Within r2SCAN+U, tetragonal Ca₃VO₄ [I4/mmm, tetragonal] is found to have a theoretical electronic band gap of 2.83 eV.
Within rev-vdW-DF2, hexagonal WSiP₃ [P6₃/mmc, hexagonal] is found to have a V/N of 18.0 Å³/atom.
Experimentally, Cu2Se (phase not stated) has a band gap of 1.4 eV (300 K, indirect). Within HSE06, triclinic dicopper selenide (Cu₂Se) [P1̄, triclinic] is found to have a theoretical electronic band gap of 0.67 eV.
Within r2SCAN, tetragonal Ta₂GeSiAs₂ [P4̄m2, tetragonal] is found to have an E_f of -0.46 eV per atom.
The (102) facet of tetragonal phosphonium bromide (PH₄Br) [P4/nmm, tetragonal] was studied in r2SCAN+rVV10, where its E_surf equals 0.44 J/m^2.
cubic Sm₃Au₃Bi₄ [I4̄3d, cubic] was studied in r2SCAN, where its bulk modulus B equals 76 GPa.
In experiments on CdSe (hexagonal, point group 6mm, P63mc), the thermal conductivity is 6.2 W/(m K) (single crystal, in the basal plane, 293 K). Within r2SCAN, sphalerite-type cadmium(II) selenide (temperature: 300) is found to have a phonon thermal conductivity κ_ph in the direction where it is highest, from the Boltzmann equation with r2SCAN at 300 K of 8.25 W/m·K, a r2SCAN-BTE orientationally averaged lattice thermal conductivity at 300 K in the isotopically pure limit of 8.51 W/m·K, a r2SCAN four-phonon scattering fraction for heat-carrying modes at 300 K of 37 %, a phonon mean free path at 50% cumulative lattice thermal conductivity at 300 K (BTE, r2SCAN) of 191.9 nm, an aa component of the lattice thermal conductivity tensor at 300 K (BTE with r2SCAN force constants) of 8.25 W/m·K and a component of the lattice thermal conductivity tensor along b at 300 K (DFT-r2SCAN, BTE) of 8.25 W/m·K.
orthorhombic BeSiP₂ [Pca2₁, orthorhombic] was studied in r2SCAN (remark: without LO-TO splitting), where its top zone-centre optical mode equals 600 cm-1.
orthorhombic Er₃Fe₂C₃ [Pnma, orthorhombic] (double counting: fixed, bands: r2scan, kelvin: 600) was studied in r2SCAN+DMFT at 600 K with a fixed double counting, where its relative change in resistivity for a tenfold reduction in the assumed scattering rate equals 27 %, its DMFT power factor in the paramagnetic state at 600 K equals 1.4 μW/(cm K²) and its electronic thermal conductivity κ_e in the paramagnetic state at 600 K from DMFT equals 6.8 W/m·K.
Measurements on CuAlSe2 (I-42d) find a density of 4.7 g/cm³ (chalcopyrite). chalcopyrite copper aluminum selenide [I4̄2d, tetragonal] was studied in r2SCAN+rVV10, where its density equals 4.83 g/cc, its E_compound − E_competing phases equals -35 meV/atom and its cohesive energy per atom equals 4.06 eV per atom.
B20 cobalt monosilicide was studied in r2SCAN, where its shear modulus equals 132 GPa and its E equals 337 GPa.
Within r2SCAN, cubic Li₄ScZn₁₂Al₁₂ [I4̄3m, cubic] is found to have a magnetic moment of 0.00 μB/atom.